First-principles data

| compound | system | method | remark | result |
|---|---|---|---|---|
| WSe2 (4 layers, stacked AbA BcB CaC AbA) | anions in capital letters, lowest plane first, gate-doped equally from both sides, carrier distribution at 300 K, atoms not allowed to move | LDA | not checked against measurements | share of the doped holes in layer 1 from the bottom at p_2D = 3×10¹³ cm⁻² 0.10; share of the doped holes in layer 2 from the bottom at p_2D = 3×10¹³ cm⁻² 0.27; share of the doped holes in layer 3 from the bottom at p_2D = 3×10¹³ cm⁻² 0.39; share of the doped holes in layer 4 from the bottom at p_2D = 3×10¹³ cm⁻² 0.25; share of the doped holes in layer 1 from the bottom at p_2D = 1×10¹³ cm⁻² 0.05; share of the doped holes in layer 2 from the bottom at p_2D = 1×10¹³ cm⁻² 0.25 |
| 3-layer stack of BN in Ab Bc Ab stacking | anions in capital letters, lowest plane first, gate-doped equally from both sides, carrier distribution at 300 K, atoms not allowed to move | r²SCAN+rVV10 | not checked against measurements | share of the doped holes in layer 1 from the bottom at p_2D = 3×10¹³ cm⁻² 0.46; share of the doped holes in layer 2 from the bottom at p_2D = 3×10¹³ cm⁻² 0.07; share of the doped holes in layer 3 from the bottom at p_2D = 3×10¹³ cm⁻² 0.46; share of the doped holes in layer 1 from the bottom at p_2D = 1×10¹³ cm⁻² 0.46; share of the doped holes in layer 2 from the bottom at p_2D = 1×10¹³ cm⁻² 0.08; share of the doped holes in layer 3 from the bottom at p_2D = 1×10¹³ cm⁻² 0.46 |
| 4-layer stack of InSe in AbbA BccB CaaC AbbA stacking | anions in capital letters, lowest plane first, gate-doped equally from both sides, carrier distribution at 300 K, atoms not allowed to move | r²SCAN+rVV10 | not checked against measurements | share of the doped holes in layer 1 from the bottom at p_2D = 3×10¹³ cm⁻² 0.20; share of the doped holes in layer 2 from the bottom at p_2D = 3×10¹³ cm⁻² 0.30; share of the doped holes in layer 3 from the bottom at p_2D = 3×10¹³ cm⁻² 0.30; share of the doped holes in layer 4 from the bottom at p_2D = 3×10¹³ cm⁻² 0.20; share of the doped holes in layer 1 from the bottom at p_2D = 1×10¹³ cm⁻² 0.17; share of the doped holes in layer 2 from the bottom at p_2D = 1×10¹³ cm⁻² 0.34 |